{"formula": "Ga2Si2O7", "sg": "P2_1/c", "case": "(100) facet", "xc": "r2SCAN", "ionization potential (IP) [eV]": 8.4}
{"formula": "γ-indium(III) sulfide", "case": "(0001) facet", "xc": "r2SCAN+rVV10", "ionization potential (IP) [eV]": 7.1}
{"formula": "GdLi3S3", "sg": "P-31m", "case": "(0001) facet", "xc": "r2SCAN", "ionization potential (IP) [eV]": 5.0}
{"formula": "Mg3FeO4", "sg": "C2/m", "case": "(1-13) surface", "xc": "r2SCAN+U+rVV10", "ionization potential (IP) [eV]": 3.6}
{"formula": "AlGe", "sg": "Pbca", "case": "(101) surface", "xc": "r2SCAN", "ionization potential (IP) [eV]": 4.5}
{"formula": "Ac2OsO6", "sg": "P21/c", "case": "(10-2) surface", "xc": "r2SCAN+rVV10", "ionization potential (IP) [eV]": 4.9}
{"formula": "Ba2PBr", "sg": "R-3m", "case": "(10-14) facet", "xc": "r2SCAN+rVV10", "ionization potential (IP) [eV]": 3.3}
{"formula": "MoZr5Ba24O36", "sg": "P-3", "case": "(210) facet", "xc": "r2SCAN", "ionization potential (IP) [eV]": 1.4}
{"formula": "V3CaO8", "sg": "P2_1/m", "case": "(10-1) facet", "xc": "r2SCAN+U", "ionization potential (IP) [eV]": 5.9}
{"formula": "Tl2Cu2GeTe4", "sg": "Ibam", "case": "(110) surface", "xc": "r2SCAN", "ionization potential (IP) [eV]": 4.6}
{"formula": "CrOF", "sg": "Pmmn", "case": "(001) facet", "xc": "r2SCAN+rVV10", "ionization potential (IP) [eV]": 7.0}
{"formula": "HgTl2SiSe4", "sg": "I-42m", "case": "(110) facet", "xc": "r2SCAN+rVV10", "ionization potential (IP) [eV]": 4.7}
{"formula": "TlRbSe3", "sg": "Cmc2_1", "case": "(010) facet", "xc": "r2SCAN", "ionization potential (IP) [eV]": 3.6}
{"formula": "orthorhombic calcium titanate", "sg": "Pnma", "case": "(100) facet", "xc": "r2SCAN", "ionization potential (IP) [eV]": 6.4}
{"formula": "InAsS", "sg": "P2_1/m", "case": "(100) facet", "xc": "r2SCAN+rVV10", "ionization potential (IP) [eV]": 5.5}
{"formula": "Ca4SiN4", "sg": "P2_1/c", "case": "(001) facet", "xc": "r2SCAN", "ionization potential (IP) [eV]": 2.0}
{"formula": "magnesium tantalate", "sg": "Pbcn", "case": "(211) facet", "xc": "r2SCAN", "ionization potential (IP) [eV]": 6.9}
{"formula": "Ti2GeO6", "sg": "Ibam", "case": "(100) surface", "xc": "r2SCAN+rVV10", "ionization potential (IP) [eV]": 7.6}
{"formula": "ZnLa2O4", "sg": "Pnma", "case": "(210) facet", "xc": "r2SCAN", "ionization potential (IP) [eV]": 4.9}
{"formula": "strontium gallate", "sg": "P2_1/c", "case": "(100) facet", "xc": "r2SCAN", "ionization potential (IP) [eV]": 5.4}
{"formula": "BeB2C2", "sg": "Pmmn", "case": "(010) facet", "xc": "r2SCAN+rVV10", "ionization potential (IP) [eV]": 3.7}
{"formula": "gallium nitride", "case": "(10-10) facet", "xc": "r2SCAN", "ionization potential (IP) [eV]": 5.9, "observed": "GaN (P63mc): ionisation energy = 7.5 eV (p-type; sum of electron affinity and band gap)"}
{"formula": "cupric oxide", "sg": "P4_2/mmc", "case": "(101) facet", "xc": "r2SCAN", "ionization potential (IP) [eV]": 5.4, "observed": "CuO (C2/c): ionisation energy = 5.3 eV"}
{"formula": "ordered Ga1.5Al0.5O3", "sg": "P-1", "case": "(010) facet", "xc": "r2SCAN", "ionization potential (IP) [eV]": 7.2}
{"formula": "WPb2O5", "sg": "C2/m", "case": "(11-1) facet", "xc": "r2SCAN+rVV10", "ionization potential (IP) [eV]": 5.6}
{"formula": "In2TeS2", "sg": "Cc", "case": "(010) facet", "xc": "r2SCAN+rVV10", "ionization potential (IP) [eV]": 5.8}
{"formula": "PtZnF6", "sg": "R-3", "case": "(01-12) facet", "xc": "r2SCAN+rVV10", "ionization potential (IP) [eV]": 8.8}
{"formula": "Sn2Al2Ca2O9", "sg": "Pbcn", "case": "(001) facet", "xc": "r2SCAN", "ionization potential (IP) [eV]": 6.2}
{"formula": "chalcopyrite SnMgAs2", "case": "(110) facet", "xc": "r2SCAN", "ionization potential (IP) [eV]": 5.4}
{"formula": "GaScCaO4", "sg": "R3m", "case": "(11-20) facet", "xc": "r2SCAN", "ionization potential (IP) [eV]": 5.0}